compound	symmetry	system	theory	remark	result
orthorhombic SrCu2O3	Pmmn	-	optPBE-vdW	-	density of states within about 0.4 eV of the Fermi level 0.304 states/eV per atom
tetragonal MgPt6Sn	P4/mmm	neutral vacancy on the Mg sublattice (VMg), 32-atom supercell, referenced to the pure elements	PET-OMAD-S (machine-learned potential)	-	defect formation energy 3.37 eV
IrWO5	Pm	P substituting for O (next to 1 Ir and 1 W), 1 in 20	r2SCAN	-	lattice constant a 3.898 Å; lattice constant b 3.756 Å; lattice constant c 6.694 Å; mean distance from the doped site to its 2 nearest neighbours 2.106 Å; change in volume per atom 3.140 %
FeB2	-	thin (10-10)-oriented layer, around 10 Å in thickness	r²SCAN+SOC	-	density of states within about 0.2 eV of the Fermi level 0.273 states/eV per atom; largest spin moment on one atom 1.967 μB; largest orbital moment on one atom, in size 0.033 μB
tetragonal Cs2NiBrCl5	I4mm	substitutional Te on the Br site (TeBr), on 1 of 4 sublattice sites	HSE06	-	net spin moment of the cell 3 μB; largest spin moment on one atom 0.964 μB
trigonal TaSi4C5	P3m1	-	r2SCAN	-	lattice constant a 3.129 Å; lattice constant c 13.11 Å
hexagonal Zr3In	P63/mmc	-	PBEsol	-	elastic constant C33 194.4 GPa; elastic constant C44 39.43 GPa; Poisson's ratio (Hill average) 0.319; longitudinal speed of sound in a polycrystal 4.667 km/s; transverse speed of sound in a polycrystal 2.408 km/s; elastic Debye temperature 288.0 K
hexagonal Ca3RhGa3Ge2	P-62m	-	PBEsol	-	energy of formation -0.63 eV/atom
hexagonal Pt2B	P63/mmc	substitutional Au on the Pt site (AuPt), on 1 of 16 sublattice sites	HSE06	-	substitution energy 0.76 eV
hexagonal MoMnGaC	P63mc	neutral vacancy on the Mo sublattice (VMo), supercell size: 32 atoms	r2SCAN	-	density of states within about 0.4 eV of the Fermi level 0.400 states/eV per atom; spin polarisation near the Fermi level -28.46 %; net spin moment of the cell 18.16 μB; largest spin moment on one atom 2.689 μB
monoclinic Ag4Cu3	C2/m	(1 0 0) facet, thickness t = 9.4 Å	HSE06	-	work function 4.30 eV
tetragonal Ta5Mn4Fe	P4/mmm	(1 0 1) facet, thickness t = 8.9 Å	PBEsol	doubtful	work function 4.23 eV
rhombohedral TeSe2	R-3m	ultrathin sheet, 1 ML	LDA	-	electron affinity 5.24 eV
ZrSn2PtSe8	C2	sheet, 1 layer	rVV10	-	energy of formation -0.42 eV/atom
orthorhombic SnGe2	Imma	(1 1 0) facet, 8.0-Å-thick slab passivated with hydrogen	r²SCAN+rVV10	-	computed smallest direct gap 1.744 eV
monoclinic PtNi3Ge4	Pm	substitutional Cu on the Ni site (CuNi) (site 2 of 3), x_Cu = 16.7%	r2SCAN	-	density of states within about 0.4 eV of the Fermi level 0.323 states/eV per atom
tetragonal Mg6YTi	P4/mmm	neutral Ti-on-Y antisite defect (TiY), 32-atom supercell, referenced to the pure elements	LDA	doubtful: it includes the strain energy of another functional's geometry	defect formation energy 1.38 eV
monoclinic ScRh2PtB	P2/m	substitutional Ag on the Pt site (AgPt), on 1 of 6 sublattice sites	r²SCAN+SOC	-	density of states within about 0.4 eV of the Fermi level 0.287 states/eV per atom
cubic VPt3	Pm-3m	substitutional Nb on the vanadium site (Nb_V), on 1 of 8 sublattice sites	PBEsol+DMFT	-	largest lasting moment of a d shell in the paramagnet 1.454 μB; largest instantaneous moment of a d shell 2.251 μB
monoclinic ScPdGa4	P21/m	substitutional Zn on the Ga site (ZnGa) (5-fold site), on 1 of 16 sublattice sites	r2SCAN	-	substitution energy 0.09 eV
monoclinic Zr2Ta2WC5	Cm	substitutional Hf on the Zr site (HfZr) (site 2 of 2), on 1 of 6 sublattice sites	r2SCAN	-	density of states within about 0.4 eV of the Fermi level 0.279 states/eV per atom
monoclinic InGaAl2B2Sb6	C2	-	LAK	doubtful: it includes the strain energy of another functional's geometry	energy of formation 0.13 eV/atom
hexagonal TaNiCu	P-6m2	(11-20) facet, thickness t = 4.1 Å	WC	-	work function 4.62 eV
monoclinic Sn2Te5	C2/m	(0 1 0) facet, thickness t = 10.7 Å	WC	doubtful: it includes the strain energy of another functional's geometry	surface energy 0.39 J/m2
trigonal Y2Pt4InAl	P-3m1	(10-10) facet, thickness t = 7.7 Å	PBEsol	-	surface energy 1.82 J/m2
orthorhombic Mg4HgSeTe4	Imm2	-	MS1	-	hole mass (harmonic mean over directions) 0.449 m_e
tetragonal AgCuTeO	P4/nmm	-	PBEsol	-	lowest optical phonon at the zone centre (negative if imaginary) 27.36 cm⁻¹
monoclinic Ba3WO5Cl2	P21/m	neutral vacancy on the W sublattice (VW), supercell size: 44 atoms	HSE06	-	mean outward shift of the defect site's first shell of neighbours -0.232 Å; largest shift of a host atom 1.770 Å
tetragonal KHBr2	I4/mcm	-	PBEsol	-	volume 27.1 Å³/atom
tetragonal SnGe4SiN8	I-4	substitutional Al on the Ge site (AlGe), on 1 of 8 sublattice sites	TASK	-	net spin moment of the cell 1 μB; largest spin moment on one atom 0.115 μB
rhombohedral CaPd4Ga2Al	R-3m	-	PET-MAD-S 1.6 (machine-learned potential)	-	elastic constant C44 32.26 GPa; Poisson's ratio (Hill average) 0.322; longitudinal speed of sound in a polycrystal 4.136 km/s; transverse speed of sound in a polycrystal 2.120 km/s; elastic Debye temperature 275.3 K
Ga4N3As	Pm	Sb substituting for As, 1 in 4	r2SCAN	-	computed gap between filled and empty levels 0.000 eV